DFT results

## β-gallia, N$_{O}$–Sn$_{Ga}$, energetically preferred configuration in each charge state
r²SCAN results
remark: its two charges lie on unlike sites or axes; not checked against measurements
transition level above valence band (+1/0): 0.98 eV
pressure coefficient of the transition level's height above the valence band (+1/0): 5 meV/GPa
pressure coefficient of the transition level's depth below the conduction band (+1/0): 40 meV/GPa

## cubic calcium difluoride, Vac$_{Ca}$–F$_{i}$, energetically preferred configuration in each charge state
HSE results
remark: not checked against measurements
transition level above valence band (-1/-2): 2.64 eV
pressure coefficient of the transition level's height above the valence band (-1/-2): 43 meV/GPa
pressure coefficient of the transition level's depth below the conduction band (-1/-2): 33 meV/GPa

## rutile magnesium difluoride, point defect Mn$_{Mg}$
DD-RSH-CAM results
remark: less sure for a partly filled d or f shell; the host's gap may be too wide; this method missed its lab check
transition level above valence band (+1/0): 6.10 eV
transition level below conduction band (+1/0): 8.12 eV
transition level above valence band (0/-1): 13.97 eV
transition level below conduction band (0/-1): 0.24 eV

## α-Al2O3 (R-3c), Ge on Al's site next to interstitial O, in its lowest form at each charge
r²SCAN results
remark: the pair may not be bound; not checked against measurements
transition level above valence band (+1/-1): 2.88 eV
pressure coefficient of the transition level's height above the valence band (+1/-1): 3 meV/GPa
pressure coefficient of the transition level's depth below the conduction band (+1/-1): 47 meV/GPa